Calculated properties

orthorhombic Sc-Mn-Al compound ScMn2Al10 [Cmcm] | r2SCAN meta-GGA | quadrupole coupling size (Mn): 9.51 MHz | highest NQR line (Mn): 2.54 MHz